- Ba3Sn2Te6 [R-3c], interstitial H: the study of a defect (r2SCAN, against HSE06's band edges) formation energy of the defect with the Fermi level at mid-gap, under growth conditions that favour it 1.27 eV
- Al$_2$C [P6$_3$/mmc], H interstitial: the study of a defect (r2SCAN, against HSE06's band edges) formation energy of the defect with the Fermi level at mid-gap, under growth conditions that favour it 0.66 eV
- ordered Ga$_{0.875}$Al$_{0.125}$P [F$\bar{4}$3m], vanadium-for-Ga substitution: the study of a defect (r2SCAN, against HSE06's band edges) formation energy of the defect with the Fermi level at mid-gap, under growth conditions that favour it 1.44 eV
- KCuZnTiSe$_3$S [Ama2], P-for-S substitution: the study of a defect (r2SCAN, against HSE06's band edges, with one trapped carrier's self-interaction removed) formation energy of the defect with the Fermi level at mid-gap, under growth conditions that favour it 1.74 eV
- ordered Sn$_{0.5}$Ge$_{0.5}$O$_2$ [Cmmm], Ga-for-Ge substitution: the study of a defect (r2SCAN, against HSE06's band edges, with one trapped carrier's self-interaction removed) formation energy of the defect with the Fermi level at mid-gap, under growth conditions that favour it 0.99 eV
- LiSiB6 [Cmce], interstitial H: the study of a defect (r2SCAN+rVV10, against HSE06's band edges) formation energy of the defect with the Fermi level at mid-gap, under growth conditions that favour it 1.82 eV
- ilmenite TiSnO$_3$, N-for-O substitution: the study of a defect (r2SCAN+rVV10, against HSE06's band edges) formation energy of the defect with the Fermi level at mid-gap, under growth conditions that favour it 1.31 eV
- double perovskite Ba$_2$ScTaO$_6$ [Fm$\bar{3}$m], N-for-O substitution: the study of a defect (r2SCAN, against HSE06's band edges) formation energy of the defect with the Fermi level at mid-gap, under growth conditions that favour it 1.47 eV
- Ba4Zn4Ge19 [R3], P on Ge's site: the study of a defect (r2SCAN, against HSE06's band edges) formation energy of the defect with the Fermi level at mid-gap, under growth conditions that favour it -0.61 eV
- AgCuSiSe$_3$ [Cc], H interstitial: the study of a defect (r2SCAN+rVV10, against HSE06's band edges) formation energy of the defect with the Fermi level at mid-gap, under growth conditions that favour it 1.35 eV
- Cu$_2$ZnSiTe$_4$ [Pc], H interstitial: the study of a defect (r2SCAN, against HSE06's band edges) formation energy of the defect with the Fermi level at mid-gap, under growth conditions that favour it 1.45 eV
- Ca$_3$PbS$_4$ [I$\bar{4}$3m], P-for-S substitution: the study of a defect (r2SCAN, against HSE06's band edges, with one trapped carrier's self-interaction removed) formation energy of the defect with the Fermi level at mid-gap, under growth conditions that favour it 0.74 eV
- LaAgOSe [P4/nmm], As-for-Se substitution: the study of a defect (r2SCAN, against HSE06's band edges) formation energy of the defect with the Fermi level at mid-gap, under growth conditions that favour it 0.71 eV
- Ba3SbBO3 [P63/mmc], interstitial H: the study of a defect (r2SCAN, against HSE06's band edges) formation energy of the defect with the Fermi level at mid-gap, under growth conditions that favour it 1.32 eV
- Mg$_{15}$TeSe$_2$S$_{12}$ [Imm2], H interstitial: the study of a defect (r2SCAN, against HSE06's band edges) formation energy of the defect with the Fermi level at mid-gap, under growth conditions that favour it 2.22 eV
- ZnP$_3$Cl$_2$ [P2], Si-for-P substitution: the study of a defect (r2SCAN+rVV10, against HSE06's band edges) formation energy of the defect with the Fermi level at mid-gap, under growth conditions that favour it 1.87 eV
- MgBeSi$_2$C$_3$ [P6$_3$/mmc], H interstitial: the study of a defect (r2SCAN, against HSE06's band edges) formation energy of the defect with the Fermi level at mid-gap, under growth conditions that favour it 1.75 eV
- ordered BeTe$_{0.5}$Se$_{0.5}$ [I$\bar{4}$2d], Sb-for-Te substitution: the study of a defect (r2SCAN+rVV10, against HSE06's band edges, with one trapped carrier's self-interaction removed) formation energy of the defect with the Fermi level at mid-gap, under growth conditions that favour it 0.74 eV
- La2Be2O5 [C2/c], interstitial H: the study of a defect (r2SCAN, against HSE06's band edges) formation energy of the defect with the Fermi level at mid-gap, under growth conditions that favour it 0.77 eV
- LiInSeS [Pna2$_1$], P-for-S substitution: the study of a defect (r2SCAN+rVV10, against HSE06's band edges) formation energy of the defect with the Fermi level at mid-gap, under growth conditions that favour it 1.53 eV
- LiMg3InTeSe4 [P1], Sb on Te's site: the study of a defect (r2SCAN+rVV10, against HSE06's band edges) formation energy of the defect with the Fermi level at mid-gap, under growth conditions that favour it 1.64 eV
- 3C-silicon carbide, H interstitial: the study of a defect (r2SCAN+rVV10, against HSE06's band edges) formation energy of the defect with the Fermi level at mid-gap, under growth conditions that favour it 2.37 eV
- Cu2ZnSiSe4 [I-4], interstitial H: the study of a defect (r2SCAN, against HSE06's band edges) formation energy of the defect with the Fermi level at mid-gap, under growth conditions that favour it 1.91 eV
- lead(II) sulfide [Cmcm], H interstitial: the study of a defect (r2SCAN+rVV10, against HSE06's band edges) formation energy of the defect with the Fermi level at mid-gap, under growth conditions that favour it 1.19 eV